PET-MAD-S 1.6 (machine-learned potential) run on IrGe4 (iridium germanide) [P3_121], Pt(Ge) (site 2 of 3), on 1 of 24 sublattice sites finished: ΔE_sub = -0.4 eV
SevenNet-0 (machine-learned potential) run on Cd3Zn3S2Se4 [Cm], Hg substituting for Zn (site 2 of 3), 1 in 9 finished: ΔE_sub = 1.1 eV
r²SCAN+D3(BJ) run on Sn2Mo2S5Se3 [Cm], P substituting for S (next to 3 Sn), 1 in 15 finished: ΔE_sub = 1.6 eV
GGA-PBEsol run on In3BiTe4 (indium bismuth telluride) [Pmmn], Zn(In) (site 2 of 2), on 1 of 12 sublattice sites finished: ΔE_sub = 0.3 eV
MACE-MPA-0 (machine-learned potential) run on W3GeSi5 [Fmm2], Bi(Si) (next to 1 Ge, 4 Si and 5 W), on 1 of 15 sublattice sites finished: ΔE_sub = 4.4 eV
SCAN run on Hf2Ti2CN3 [P4/mmm], O(C), on 1 of 4 sublattice sites (remark: doubtful: it includes the strain energy of another functional's geometry) finished: ΔE_sub = -3.7 eV
GGA-PBEsol run on MgPd14Sb (magnesium palladium antimonide) [P4/mmm], In(Pd) (site 1 of 5), on 1 of 28 sublattice sites (remark: doubtful) finished: ΔE_sub = -1.8 eV
PET-MAD-S 1.6 (machine-learned potential) run on BaScB2O6 [R-3], Ge(B), on 1 of 8 sublattice sites finished: ΔE_sub = 1.7 eV
PET-OMat-S (machine-learned potential) run on Au5InGe (gold indium germanide) [P4/mmm], Zn(In), on 1 of 4 sublattice sites finished: ΔE_sub = 0.0 eV
HSE run on Ti6Ga2C (titanium gallium carbide) [P-62m], Nb(Ti) (14-fold site), on 1 of 18 sublattice sites finished: ΔE_sub = 0.3 eV
r²SCAN run on SbFeO2F2 [C2/c], Ge(Sb), on 1 of 6 sublattice sites finished: ΔE_sub = 1.0 eV
r²SCAN run on V2Pt2S3Se5 [P1], Sb(V) (next to 3 S and 3 Se), on 1 of 4 sublattice sites (remark: doubtful: it includes the strain energy of another functional's geometry) finished: ΔE_sub = 2.2 eV
MACE-MPA-0+D3(BJ) (machine-learned potential) run on triclinic Cd2B2O5 [P-1, no. 2], B-site Zn (site 1 of 2), substitution level 1/8 finished: ΔE_sub = 4.7 eV
GGA-PBEsol run on CuSbS [Pnma], Nb(Sb), on 1 of 8 sublattice sites (remark: doubtful) finished: ΔE_sub = 1.2 eV
HSE run on Ca-Rh-Zn compound Ca3RhZn3 [P-1], Cu(Zn) (3-fold site), on 1 of 12 sublattice sites finished: ΔE_sub = 0.7 eV
GAM run on chalcopyrite MgSiP2, Nb(Si), on 1 of 10 sublattice sites finished: ΔE_sub = 1.7 eV